Calculated properties

| Formula | Case | Functional | Remark | Result |
|---|---|---|---|---|
| In2O3 (amorphous) | reaction In-O + HBr → In-Br + H-O of one molecule with one In-O bond, for a single typical 2.19 Å bond, target In 6-fold coordinated by O, leaving O 4-fold by In at 97°, 98° and 99° to the bond | r2SCAN+rVV10 | a learned potential made the glass; other bonds change too; the molecule falls apart with no barrier | ZPE(products) − ZPE(free reactant molecule) − ZPE(empty glass) 0.17 eV |
| hydroxylated wurtzite ZnO(0001), OH_br density = 5.6 nm⁻² (br = bridging) | reaction O-ZnEt* + H2O2 → O-Zn(OEt)* + H2O (oxidant's insertion; following O-H* + ZnEt2 → O-ZnEt* + C2H6; the grafted Zn is bonded to one O and one OH of the surface), cell cross-section 1.08 nm² parallel to the surface | r2SCAN+rVV10 | other bonds change too; the polar slab has an unscreened field | ZPE(separated products) − ZPE(separated reactants) 0.04 eV |
| Ta(110) with 3.3 F per nm² on its terrace | etch step *TaF + *F → TaF2(g) (the Ta is an adatom, and takes F from the terrace), 1.23 nm² cell | r2SCAN+rVV10 | the open-shell product is less sure | ΔZPE of reaction with the products at infinite separation -0.04 eV |
| fivefold-coordinated site on the α-AlF3 (01-12) surface | ligand transfer F* + TiCl4 → Cl* + TiFCl3, which hands Cl to a top Al atom (originally bonded to 5 F; already with 2 Cl in place of as many F), simulation cell with a 1.92 nm² cross-section parallel to the surface | r2SCAN+rVV10 | other bonds change too; the ligand ends on another atom | ZPVE correction to ΔE_rxn (separated products relative to separated reactants) -0.01 eV |
| Si(110) surface with each topmost Si atom bonded to one H atom | etch step (*Si)(*SiH)Si(OH)2 + H2O2(g) → (*Si)Si(OH)3 + *SiH(OH) (H2O2 breaking the Si-Si chain bond; once the site has reacted with 1 H2O), computational cell spanning 1.25 nm² in the surface plane | r2SCAN+rVV10 | - | zero-point term in the energy of reaction, referenced to the separated reactants 0.07 eV |
| clean GaSb(110) | reaction As(CH3)3(g) → As(CH3)2* + CH3* (dissociative adsorption; As(CH3)2 goes to the Sb atom and CH3 to the Ga atom) at two bonded surface atoms (bare Ga and bare Sb), 1.58 nm² cell | r2SCAN+rVV10 | one fragment hasn't reached its own site; other bonds change too | change in the product's energy relative to the separated reactants on including ZPE -0.01 eV |
| Ge(111), with one F on each top Ge atom | etch step (*Ge)2GeF2 + F(g) → (*Ge)GeF3 + *Ge• (F• breaking the Ge-Ge back bond; once the site has reacted with 1 F2), 1.25 nm² cell | r2SCAN+rVV10 | an adsorbed atom starts beneath the surface; its electronic state is in doubt | zero-point correction to ΔEr, infinitely separated reactants to product 0.05 eV |
| 0.5 ML O/Mo(110) in the (2×1) phase with O in threefold hollows | reaction MoO2Cl2 → MoO2Cl* + Cl* (dissociative adsorption), cell cross-section 1.12 nm² parallel to the surface | r2SCAN+rVV10 | other bonds change too; the path was followed in a higher electronic state | change in the product's energy relative to the separated reactants on including ZPE 0.02 eV |
| Zn2SiO4 (amorphous) | reaction Zn-O + HCl → Zn-Cl + H-O of one molecule with one Zn-O bond, for a single typical 1.87 Å bond, target Zn 4-fold coordinated by O, leaving O attached to 1 Si and 2 Zn at 111° and 127° to the bond | r2SCAN+rVV10 | a learned potential made the glass; other bonds change too; the molecule falls apart with no barrier; the attacked bond doesn't fully break; includes a lasting rearrangement of the glass | ZPE(products) − ZPE(free reactant molecule) − ZPE(empty glass) 0.10 eV |
| α-quartz SiO2(0001) with 9.7 geminal silanols per nm² | etch step (*O)SiF3 + HCl(g) + NH3(g) → *OH + NH3(g) + SiClF3(g) (HCl breaking the last Si-O back bond, with NH3 as the proton's relay; once the site has reacted with 1 HF), 1.44 nm² cell | r2SCAN+rVV10 | - | ΔE_ZPE (separated reactants → separated products) 0.11 eV |
| amorphous Si2N2O with 1.7 NH2, 3.4 OH and 3.4 NH per nm² | etch step (*O)2Si(OH)2 + H2O(g) → (*O)Si(OH)3 + *OH (H2O breaking the Si-O back bond, with a neighbouring group of the surface as the proton's relay; once the site has reacted with 1 H2O), at the Si that starts bonded to O at 1.60, O at 1.63, O at 1.63 and O at 1.63 Å, whose 1.63 Å bond breaks, 1.18 nm² cell | r2SCAN+rVV10 | its edge-sharing tetrahedra may be unusually reactive; one patch of a glass that a learned potential made; one site of one small amorphous model; the surface is metastable, as it has a lower form | zero-point term in the energy of reaction, referenced to the separated reactants 0.09 eV |
| Si0.5Ge0.5(100)-(2×1), with one F on each dimer atom | etch step F(g) → F (on its neighbour Si), with the surface's Si-Si parted (the first reaction of F• near the Ge-Si back bond of (*Ge)(*Si)(*SiF)GeF), near the site: one Si atom starts bonded to Si at 2.34, Si at 2.37, Si at 2.37, Ge at 2.40 Å, 1.22 nm² cell | r2SCAN+rVV10 | one random arrangement of the alloy | zero-point correction to ΔEr, infinitely separated reactants to product 0.05 eV |